First-principles data

Within optB86b-vdW on r2SCAN geometries, a vanadium atom occupying a Hf lattice site in hexagonal hafnium diboride (HfB$_2$) (P6/mmm) (element-rich limits at μ$_i$ = μ$_i$(pure element) or where a vacancy formation energy reaches zero, other compounds neglected) (remark: not checked against measurements; may not be converged with the cell's size) is found to have a V impurity formation energy in the Hf-rich limit, referenced to bulk V of 1.68 eV and a V impurity formation energy in the B-rich limit, referenced to bulk V of -1.44 eV.

The Ti$_{\mathrm{Ir}}$ defect in tetragonal iridium(IV) oxide (IrO$_2$) (P4$_2$/mnm) was studied in DFT (r2SCAN) (remark: not checked against measurements), where its solution energy of Ti relative to bulk Ti and bulk Ir equals -6.68 eV.